{"compound": "Pb5Ba3S8", "space_group": "#1", "method": "r²SCAN+rVV10, averaged at 300 K", "mean hole effective mass mh* [m0]": 0.37}
{"compound": "CuNaTe", "space_group": "#62", "method": "HSE06", "calculated Eg (direct) [eV]": 1.60}
{"compound": "GaMoB", "space_group": "#63", "method": "PBEsol, at 300 K with vibrations", "PBEsol volume at 300 K including vibrational effects [Å³/atom]": 11.59}
{"compound": "osmium diselenide", "space_group": "#58", "method": "r²SCAN+rVV10", "calculated band gap Eg [eV]": 0.49}
{"compound": "CsWO3(IO3)", "space_group": "Pna21", "method": "HSE06", "calculated band gap Eg [eV]": 4.30}
{"compound": "Rb6OSe2", "space_group": "#225", "method": "HSE06+D3", "enthalpy of formation [eV per atom]": -1.19}
{"compound": "Be3Ru", "space_group": "#194", "method": "r2SCAN", "cell volume per atom [Å³/atom]": 9.3}
{"compound": "pilsenite (Bi4Te3)", "space_group": "#166", "method": "rev-vdW-DF2", "net magnetization [μ_B/atom]": 0.00}
{"compound": "Ga2CuSi2As5", "space_group": "#5", "method": "a calculation of effective masses (r²SCAN on HSE06's structure, without spin-orbit coupling)", "mh* along the lightest direction [m0]": 0.14, "largest principal effective mass of holes [m0]": 1.63, "VB1–VB2 splitting at the VBM [eV]": 0.21, "minimum CB to CB+1 separation ΔE_min around the CBM [eV]": 0.82, "closest approach in energy of the top valence band to the next lower band around the VBM [eV]": 0.16, "energy separation between the CBM and the opposite-spin conduction band edge [eV]": 0.00}
{"compound": "ZrCaNI3", "space_group": "#14", "method": "r²SCAN+rVV10", "electron density-of-states effective mass [m0]": 0.66, "effective electron mass mn* in the direction of lowest mass [m0]": 0.29, "energy separation to the next conduction band at the CBM [eV]": 1.55, "m*_DOS,h [m0]": 1.57, "mh* along the lightest direction [m0]": 1.09, "VB1–VB2 splitting at the VBM [eV]": 0.08}
{"compound": "lithium tungsten oxide", "space_group": "#13", "method": "r2SCAN", "ω_max(Γ) without LO-TO splitting [1/cm]": 890}
{"compound": "NaGeBrF2", "space_group": "P21/m", "method": "r2SCAN", "cell volume per atom [Å³/atom]": 22.4}
{"compound": "SbSBr", "space_group": "Pnma", "method": "r2SCAN", "conduction-band effective mass [m0]": 0.48}
{"compound": "TcSb", "space_group": "#194", "method": "r2SCAN", "net magnetization [μ_B/atom]": 0.00}
{"compound": "Rh3PrSi2", "space_group": "#74", "method": "r²SCAN+rVV10, from the Fermi surface", "average plasma frequency [eV]": 2.86}
{"compound": "SrAg2Sn2", "space_group": "I4/mmm", "method": "r2SCAN", "ρ [g/cm³]": 7.00, "E_compound − E_competing phases [meV/atom]": -13, "cohesive energy [eV per atom]": 3.19, "N(EF) [per eV per atom]": 0.32}
{"compound": "LiBiSe2", "space_group": "P3m1", "method": "r2SCAN", "remark": "without LO-TO splitting", "top zone-centre optical mode [1/cm]": 321}
{"compound": "CaMoB4", "space_group": "P6/mmm", "method": "r2SCAN", "flat-surface solar absorptance [%]": 45, "−ε′/ε″ (800 nm)": 0.39, "reflectance R at λ = 800 nm [%]": 60, "daylight transmittance at a film thickness of 10 nm [%]": 34, "reflectivity difference ΔR between polarisations at λ = 800 nm [points]": 7}
{"compound": "NbPbS2", "space_group": "#187", "method": "r2SCAN", "enthalpy of formation [eV per atom]": -1.02}
{"compound": "Na3BO3", "space_group": "Cmc21", "method": "r2SCAN", "net magnetization [μ_B/atom]": 0.00}
{"compound": "SrBa2TeO6", "space_group": "#148", "method": "HSE06", "cell volume per atom [Å³/atom]": 15.8}
{"compound": "ZnCuLaAs2", "space_group": "#156", "method": "DD-r²SCANH with spin-orbit coupling", "energy by which the lowest direct gap exceeds the band gap with the DD-r2SCANH functional [eV]": 0.56}
{"compound": "Hf3Cl10", "space_group": "C2/m", "method": "r²SCAN+rVV10", "calculated Eg (direct) [eV]": 0.94}
{"compound": "Pt5Ga3", "space_group": "Cmmm", "method": "r2SCAN", "average interband ε2 from 800 to 2500 nm": 24.7, "spectrally averaged (700–1350 nm) volume-normalised absorption of a small nanosphere in water [μm² per μm³]": 5.3, "spectrally averaged (400–700 nm) volume-normalised absorption of a small nanosphere in water [μm² per μm³]": 12.3}